Calculated properties

Crystal  Space group  Case  Theory  Remark  Result
FeI2  P-3m1  -  DFT-LDA  -  net magnetization 1.33 μ_B/atom
In2SbBi  P21/m  +1.6% biaxial strain in the (001) plane  DFT (PBEsol)  -  density of states N(E) averaged over approximately EF ± 0.2 eV 0.265 states/eV per atom; avg. in-plane stress (+ = tension) 0.809 GPa
tetragonal WO3  P4/ncc  uniaxially strained by +3% along [110]  DFT (PBEsol)  doubtful  harmonic average of the effective mass of holes over crystal directions 1.626 mₑ; energy relative to the unstrained structure 7.699 meV per atom
BaSrTi2O6  Amm2  applied [010]–[001] shear of +2.4%  DFT (PBE)  -  electron effective mass m* 0.74 mₑ
PdNiSi2  P2_1/m  +0.75% biaxial strain parallel to (001)  WC  -  density of states N(E) averaged over approximately EF ± 0.4 eV 0.291 states/eV per atom
W3NbSe3Te5  Pm  -  PET-OMat-S (machine-learned potential)  doubtful: it includes the strain energy of another functional's geometry  E_form -0.29 eV/atom
GePb3  P-4m2  P = 1 GPa  DFT (PBEsol)  -  density of states N(E) averaged over approximately EF ± 0.2 eV 0.239 states/eV per atom
Gd2Au2GaAs  P-6m2  -  SevenNet-0 (machine-learned potential)  -  elastic modulus C44 19.65 GPa